transition state in the aqueous cleavage of the Ge-Si bond of GeH2(SiH3)-SiH3 (a cluster model of SiGe) by acid hydrolysis with H3O⁺, 3 further explicit waters, etchant at 1 mol/L, direct path with no adduct; at this point: Ge-O forms, Ge-Si breaks and 2 H transfers | ωB97M-V/SMD//B3LYP-D4 | Wiberg bond order between the central Ge and the leaving Si: 0.43 | IAO partial charge of the central Ge: 0.38 e | IAO-derived partial atomic charge on the Si being displaced: 0.29 e | WBI(Ge–O, forming): 0.26
first saddle point along the reaction coordinate for Ge–Si cleavage by HF2⁻ in water (SiGe modeled as a Ge(OH)3-SiH3 cluster), 3 further explicit waters, etchant at 1 mol/L, associative path; at this point: Ge-F forms | ωB97M-V/SMD//B3LYP-D4 | Wiberg bond order between the central Ge and the leaving Si: 0.92 | IAO partial charge of the central Ge: 1.30 e | IAO-derived partial atomic charge on the Si being displaced: 0.45 e | WBI(Ge–F, forming): 0.14